compound, space group, system, method, remark, result, lab value
tetragonal ordered Hf0.25Zr0.75O2, P-4m2, -, GGA-PBE, -, V/N 11.4 A^3/atom, -
KLaZr2O6, Imm2, -, DFT-LDA, -, theoretical min. direct gap 3.623 eV, -
rhombohedral CoNi2Cu2, R3m, at p = 5 GPa, GGA-PBEsol, -, magnetic moment per atom 0.43 μB per atom, -
trigonal W2Re2SeTe7, P3m1, -, rVV10, -, ΔEf 0.12 eV atom⁻¹, -
Ti2PtPdSi4, Pm, at 5 GPa, r²SCAN, -, density of states within about 0.2 eV of the Fermi energy 0.361 states/eV per atom, -
tetragonal manganese nickel nitride, P-4m2, (001)-plane biaxial strain: +1.2%, GGA-PBEsol, -, unit-cell edge length a 3.795 Å; cell parameter along the c axis 3.699 Å; crystallographic density Dx 7.405 g/cm^3; mean nearest-neighbour distance 2.015 Å; shortest Mn–X distance (X in the first shell) 1.849 Å; d_max from Mn to its first coordination shell 1.901 Å, -
trigonal platinum(IV) selenide, P-3m1, keeping the PtS2 lattice, vdW-DF-cx, -, theoretical band gap Eg 0.00 eV, "PtSe2 (1T, P-3m1): band gap 0.62 eV (film, bilayer, scanning tunneling spectroscopy)"
trigonal Cr2Nb2C3Si, P3m1, -, GGA-PBEsol, doubtful, magnetic moment per atom 0.17 μB per atom, -
CaCdBr4, C2/m, -, PBEsol+D3, -, V/N 27.9 A^3/atom, -
monoclinic BaPb7Zn4S12, Pm, -, GGA-PBE, -, mean distance between the Pb site and its first-shell neighbors 3.200 Å, -
GaAlNP, P3m1, +2.4% uniaxial strain along [11-20], DFT-LDA, -, V/N 15.2 A^3/atom, -
NbW2, Fmmm, "+2.4% biaxial strain in the (001) plane, other dimensions held", MACE-MPA-0 (machine-learned potential), -, strain-induced change in total energy 38.83 meV atom⁻¹; average of the two in-plane principal stresses (tension taken as positive) 14.34 GPa, -
cubic indium(III) arsenide, F-43m, (001)-plane biaxial strain: +2%, r²SCAN+D4, -, strain-induced change in total energy 5.029 meV atom⁻¹; average of the two in-plane principal stresses (tension taken as positive) 1.432 GPa, -
sigma-Ni2P2O7, P21/c, +1% biaxial strain in the (001) plane, GGA-PBEsol, not the ground state, magnetic moment per atom 0.36 μB per atom, -
Sn3Si7, R3m, +0.75% biaxial strain in the (0001) plane, GGA-PBEsol, -, density of states within about 0.2 eV of the Fermi energy 0.057 states/eV per atom; strain-induced change in total energy 1.207 meV atom⁻¹; average of the two in-plane principal stresses (tension taken as positive) 1.126 GPa, -
tetragonal tantalum tetratelluride, P4/mcc, (001)-plane biaxial strain: -3.6%, GGA-PBEsol, -, lattice strain Δd/d0 of the (001) planes 1.042 %, -